Calculated properties

## 3C-SiC, Zn_i defect, in the q = +2 charge state
DFT-r2SCAN results
distance from Zn to C (the 4 nearest C): 1.95 Å
stretching force constant between Zn and C (the 4 nearest C): 11.0 eV/Å²
distance from Zn to Si (the 6 nearest Si): 2.35 Å
stretching force constant between Zn and Si (the 6 nearest Si): 7.6 eV/Å²

## diamond (C), Zn_i defect, charge-neutral
DFT-PBEsol results
remark: from a small supercell, whose images affect the defect strongly
distance from Zn to C (the 5th nearest C): 1.91 Å
stretching force constant between Zn and C (the 5th nearest C): 11.0 eV/Å²